DFT results

With ωB97M-V//ωB97X-D3(BJ), we obtain for dissociative electron ionisation of isolated PtBr2(CO) (products: PtBr2, CO⁺, 2 e⁻) (remark: not checked against measurements) a thermochemical threshold energy at 0 K of 15.75 eV.
Calculations on the (Sn_{Si}–Ga_{Si}) defect complex in Si (silicon) (charge 0, spin 1/2, about C3v symmetry, nucleus: Si with 4 Si at 2.35 to 2.36 Å, 5.94 Å from the atom with the most spin, mean of 3 alike) with PBEsol on HSE06 geometries (remark: probably depends on the cell's size) yield a net spin on the atom (in its Voronoi cell) of 0.011 electrons.
With r²SCAN on r²SCAN+rVV10 geometries, we obtain for a free-standing (112) film of 8 cation layers cut from tetragonal (P42/nmc) HfO2 (indexed on a 3.6 × 3.6 × 5.2 Å cell, with 1 × (O replaced by 2 F) on each face per 36 Å² cell) (remark: not checked against measurements) an energy of the crystal that it was cut from relative to the bulk monoclinic (P21/c) phase of 147.5 meV per cation.
Calculations on cleavage along the (100) plane of MgAl2O4 (magnesium aluminate) in Fd-3m (spinel structure, a corrugated cut whose sides interlock by 0.22 Å, with O outermost on both sides) with HSE06 on r²SCAN geometries (remark: not checked against measurements; the slab may have begun to change phase, so it may depend on the thickness) yield a relaxed work of separation (both faces together, in the 1×1 cell) of 3.96 J/m².